First-principles data

Q: What does r2SCAN give for ThRb2Br2I4 (C2/m)?
A: The energy of formation is -1.90 eV/atom.

Task: estimate the LDA result for intermetallic BaAu2 (P6/mmm).
Answer: energy of formation -0.65 eV/atom

Task: estimate the HSE06 result for PtAu5 (Cmmm).
Answer: energy of formation 0.00 eV/atom

Task: estimate the N12 result for Zr2GaC (zirconium gallium carbide) (P63/mmc).
Answer: energy of formation -0.81 eV/atom

Task: estimate the rev-vdW-DF2 result for intermetallic La2Ir (P-3m1).
Answer: energy of formation -0.57 eV/atom

Q: What does SG4 give for HfTiNbN3 (I4mm)?
A: The energy of formation is -1.64 eV/atom.

Task: estimate the mBEEF result for Rh2TiHfBa2As4 (C222).
Answer: energy of formation -1.09 eV/atom

Q: What does SOGGA11 give for GaIn3PAs3 (Amm2)?
A: The energy of formation is -0.17 eV/atom.